* trilithium bismuthide [P63/mmc], (0001) slab, slab thickness = 8.5 Å: HSE06 hybrid DFT electron affinity 1.88 eV
* Sn2BiNbO6 (tin bismuth niobium oxide) [R3], 2D sheet, 2L: DFT-LDA (remark: doubtful) valence band maximum below the vacuum level 5.13 eV
* InBP2 [P3m1], neutral B-on-P antisite (3-fold site), 36-atom cell, μi = μi(pure element): DFT-LDA (remark: doubtful: it includes the strain energy of another functional's geometry) defect formation energy 1.98 eV
* L12 Au3Cu, (111) slab, slab thickness = 9.2 Å: EAM (force field) γ_surf 1.26 J m⁻²